{"compound": "gas-phase reaction MgPhCl → MgCl + Ph", "method": "a collision-limit estimate on ωB97M(2)//PBE0-D3(BJ)", "remark": "not checked against measurements", "log10 of an upper bound on the high-pressure rate constant in s⁻¹ (200 °C)": -14.8, "log10 of an upper bound on the high-pressure rate constant in s⁻¹ (300 °C)": -9.1, "log10 of an upper bound on the high-pressure rate constant in s⁻¹ (400 °C)": -5.0}
{"compound": "β-Ga2O3", "system": "P-for-O substitution, threefold (two tetrahedral Ga neighbors) O site, charge +1, P relaxed off the site, no free-carrier scattering, 1e20 defects/cm³", "method": "HSE06 (partly with r²SCAN force constants) + T-matrix and Boltzmann transport", "remark": "the same calculation in r2SCAN missed its lab check on dopants that give free carriers; the defect's scattering is probably a little low; the longest shear waves are probably too slow", "mean phonon-defect scattering rate (1 THz) [ns⁻¹]": 0.35}
{"compound": "orthorhombic RhSi", "space_group": "Pnma", "system": "Rh-Si divacancy", "method": "GGA-PBEsol", "remark": "the same calculation in r2SCAN missed its lab check on diffusion in compounds", "effective formation energy (stoichiometric crystal at 300 °C) [eV]": 3.62}
{"compound": "clean (110) surface of molybdenum", "system": "trimethylgallium adsorbed on a full inhibitor layer of butanethiol (bound by BuSH → C4H9S* + ½ H2; 5.9 per nm²), 1.54 nm² cell, gas at 10 Pa", "method": "transition-state theory on optB88-vdW//r²SCAN+rVV10", "remark": "not checked against measurements; with estimated vibrations", "log10 of the equilibrium fractional coverage by the intact molecule, ignoring reactions (250 °C)": -8.0}
{"compound": "wurtzite GaN", "system": "Cr-for-Ga substitution, charge +1, spin 1, about C3v symmetry, nucleus: Cr with 4 N at 1.87 to 1.88 Å, part of the defect and with the most spin", "method": "HSE", "remark": "transition-metal guests' couplings missed their lab check; the orbital term is left out, and may be large", "isotropic ⁵³Cr hyperfine coupling a [MHz]": 18.6, "axial ⁵³Cr hyperfine coupling b (A∥ = a + 2b) [MHz]": -1.06}
{"compound": "free pair of neutral neon and chromium atoms", "system": "lowest electronic state found, classical scattering by the repulsive part of the potential, by centre-of-mass energy", "method": "scalar-relativistic Hartree-Fock", "remark": "not checked against measurements", "momentum-transfer cross section (at 100 eV) [Å²]": 2.66, "momentum-transfer cross section (at 300 eV) [Å²]": 1.38, "momentum-transfer cross section (at 1000 eV) [Å²]": 0.657, "momentum-transfer cross section (at 3000 eV) [Å²]": 0.290}
{"compound": "bare RuAl(110)", "system": "O atom (in C4O4W; bonded to C; one of 2 alike) of reacted W(CO)6 (split into C4O4W (on Al and Ru) and 2 × CO (on Ru)), coverage 1.00 per nm²", "method": "r²SCAN on r²SCAN+rVV10 geometries", "remark": "other products may be lower", "Bader charge of O (ground state) [e]": -1.12, "range of the initial-state O 1s shifts over the like atoms (highest less lowest) [eV]": 0.07}
{"compound": "slab model of the orthorhombic Pca21 ZrO2 (001) surface (free-standing, 6 cation layers)", "system": "polar axis c, with 2 H2O taken up on each face per 27 Å² cell, faces named by its polarization as cut", "method": "r²SCAN on r²SCAN+rVV10 geometries", "remark": "the same calculation in r2SCAN+rVV10 missed its lab check; the film left that phase as it relaxed, and what it became depends on the search; rough, as the bare film leaves this phase", "energy change from the bare film (per H2O taken up, negative if favorable) [eV]": -1.494}
{"compound": "interstitial C at the coincidence interface of RuAl(110) with Si-terminated 3C-SiC(111)", "system": "one solute atom per 1.64 nm², matched at 13:20 surface cells, rotated by 16.1°, SiC strained by 0.8% and -1.3%", "method": "r²SCAN", "remark": "this method missed its lab check; an idealized interface, with no sites tried inside the SiC; the host has moments that may be an artifact; includes a transfer of charge that parted faces wouldn't have", "Rice-Wang change in the work of separation per solute atom (negative if embrittling) (solute on the SiC fracture surface) [eV]": -0.67, "change in the work of separation per area (solute on the SiC fracture surface) [J/m²]": -0.07}
{"compound": "wurtzite BeO", "system": "H–H complex (H_{i}–H_{i}), charge 0, atom: Be with 1 H at 1.61 Å and 4 O at 1.62 to 1.72 Å, 1.6 Å from the defect", "method": "HSE06 ΔSCF on r²SCAN geometries", "remark": "such values missed their lab check, which had only other elements", "core-level Be 1s binding-energy shift (relative to the perfect crystal) [eV]": 0.49}
{"compound": "4H-SiC", "system": "Cu-for-C substitution, on the 2a site with 4 Si neighbours at a mean 1.89 Å", "method": "DD-RSH-CAM", "remark": "a further charge may be stable; a charge may not be stable; this method missed its lab check", "lowest stable charge [e]": -2}
{"compound": "a-InGaZnO4 (cooling rate 3 K/ps)", "system": "O atom (bonded to 1 In, 1 Ga and 1 Zn; 2.93 Å from the defect) at an O vacancy holding one H (charge +1; as H on metal; the missing O was bonded to 1 In, 1 Ga and 2 Zn; nearest metals Zn at 1.8 Å, In at 2.2 Å, Zn at 2.3 Å, Zn at 3.0 Å and Ga at 3.1 Å)", "method": "LAK on r²SCAN geometries", "remark": "such values missed their lab check; a learned potential made the glass", "quadrupole coupling C_Q of ¹⁷O [MHz]": 5.11}
{"compound": "Si-I", "system": "substitutional Ru, neutral", "method": "HSE", "remark": "from a small supercell, whose images affect the defect strongly", "distance from Ru to Si (the 4 nearest Si) [Å]": 2.32, "stretching force constant between Ru and Si (the 4 nearest Si) [eV/Å²]": 10.1}
{"compound": "amorphous oxide of In and Zn in the atomic ratio 5:1", "system": "O atom (bonded to 3 In; 2.26 Å from the defect) at interstitial H (charge -1; as a hydroxyl; nearest metals In at 2.4 Å, In at 2.7 Å, In at 2.7 Å, In at 2.7 Å and In at 2.8 Å)", "method": "r²SCAN", "remark": "such values missed their lab check; a learned potential made the glass; it may ionize in a larger cell; metals trap two of the electrons, and in HSE06 such forms are almost never as stable as charge +1; the sign means little, as η is near 1", "quadrupole coupling C_Q of ¹⁷O [MHz]": -2.74, "field-gradient asymmetry η": 0.98}
{"compound": "Si(100)-(2×1), with one H on each dimer atom versus methylated amorphous SiO2 (a model of SiOCH), with 2.8 Si-CH3 and 1.4 OH per nm²", "system": "initial uptake of tricarbonyl(2,3-dimethylbutadiene)ruthenium with no inhibitor, precursor at 10 Pa", "method": "transition-state theory on HSE06-D3(BJ)//r²SCAN+rVV10 (no better than guessing on published processes)", "remark": "r2SCAN+rVV10 missed its lab check on sticking probabilities; first steps on ideal surfaces, not a film's selectivity; one patch of a glass that a learned potential made; the limits are for a further step that takes 1 s or no time; the slab may have a lower form; this approach missed its lab check on selectivity; uptake on SiOCH may be too low", "lower limit of log10 of the uptake rate on H-terminated Si over that on SiOCH (250 °C)": -2.2, "lower limit of log10 of the uptake rate on H-terminated Si over that on SiOCH (350 °C)": -1.5, "upper limit of log10 of the uptake rate on H-terminated Si over that on SiOCH (250 °C)": 0.0, "upper limit of log10 of the uptake rate on H-terminated Si over that on SiOCH (350 °C)": 1.4}
{"compound": "free pair of neutral cobalt and tellurium atoms", "system": "lowest electronic state found, relative to the separate atoms", "method": "scalar-relativistic ωB97M-V", "remark": "not checked against measurements", "interaction energy (0.3 Å apart) [eV]": 8720.0, "interaction energy (0.35 Å apart) [eV]": 5882.7, "interaction energy (0.4 Å apart) [eV]": 4113.9, "interaction energy (0.45 Å apart) [eV]": 2958.9, "interaction energy (0.5 Å apart) [eV]": 2118.5, "interaction energy (0.6 Å apart) [eV]": 1132.0}
{"compound": "Ag2ScAl", "space_group": "Fm-3m", "method": "RPBE", "remark": "not checked against measurements", "Fermi surface area summed over both spins [Å⁻²]": 21.4, "mean Fermi velocity [×10⁵ m/s]": 6.29, "density of states at the Fermi level [states/(eV atom)]": 0.437}
{"compound": "atomic C on the mixed Al/Ni-terminated NiAl(110) surface", "method": "rev-vdW-DF2", "shortest bond from adsorbate C to surface Ni [Å]": 1.83, "shortest bond from adsorbate C to surface Al [Å]": 2.04}
{"compound": "CH adlayer on the Pt(111) surface", "system": "1.29 nm² cell", "method": "optB88-vdW//rev-vdW-DF2", "remark": "lies above a mixture of thinner and denser layers in rev-vdW-DF2", "mean formation energy per adsorbate (13.2 per nm², against CH4(g) and H2(g)) [eV]": 1.64}
{"compound": "bare Ge(100), with buckled dimers (p(2×2))", "system": "C atom (in CH3AlCl; bonded to 3 H and Al) of reacted AlMe2Cl (split into CH3AlCl (on Ge) and CH3 (on Ge)), coverage 0.78 per nm²", "method": "HSE06 ΔSCF on r²SCAN+rVV10 geometries", "remark": "its lab check passed, but had no case like this; other products may be lower", "core-level C 1s binding energy (from the vacuum level of the adsorbate-free surface, calibrated to one measured line) [eV]": 287.74}
{"compound": "third transition state in the aqueous cleavage of the Si-O bond of Si(OH)2F-OSi(OH)3 (a cluster model of SiO2) by water", "system": "3 further explicit waters, in pure water, associative path; at this point: H transfer", "method": "ωB97M-V/SMD//B3LYP-D4", "Si-O Wiberg bond order (bond to the leaving group)": 0.42, "intrinsic atomic orbital charge on the central Si [e]": 1.92, "intrinsic atomic orbital charge on the leaving O [e]": -0.92}
{"compound": "bare rutile SnO2(110)", "system": "surface O atom (bonded to 2 Sn, and to Mo of the adsorbate; 0.1 Å below the adsorbate-free surface's top heavy atom) beside the adsorbed product of the step MoO2Cl2 → MoO2Cl* + Cl*, coverage 0.78 per nm²", "method": "PBEsol ΔSCF on r²SCAN+rVV10 geometries", "remark": "its lab check passed, but had no case like this; the product may have lower forms", "core-level O 1s binding energy (from the vacuum level of the adsorbate-free surface, calibrated to one measured line) [eV]": 537.17, "core-level O 1s binding-energy shift (relative to the substrate's own line) [eV]": 0.34}
{"compound": "SiO2 (amorphous, Si-CH3 coverage 4.1 nm⁻²)", "system": "etch step (*O)3Si(CH3) + HF(g) + NH3(g) → (*O)2SiF(CH3) + *OH + NH3(g) (HF breaking the Si-O back bond, with NH3 as the proton's relay), at the Si that starts bonded to O at 1.62, O at 1.64, O at 1.67 and C at 1.85 Å, whose 1.62 Å bond breaks, 1.45 nm² cell", "method": "RPBE//r²SCAN+rVV10", "remark": "not checked against measurements; may include the release of crowding strain; one patch of a glass that a learned potential made; one site of one small amorphous model", "reaction energy (from the separated reactants to the separated products) [eV]": -0.02, "reaction energy (from the separated reactants to the adsorbed products, before desorption) [eV]": -0.13}
{"compound": "Cl2 adsorbed on Si0.5Ge0.5(100)-(2×1), with one H on each dimer atom", "system": "coverage 0.82 per nm², intact", "method": "r²SCAN+rVV10", "remark": "one random arrangement of the alloy; at best metastable, as a reacted form is lower in r2SCAN+rVV10", "net Bader charge on the adsorbate [e]": -0.16, "vacuum level shift on adsorption [eV]": 0.29}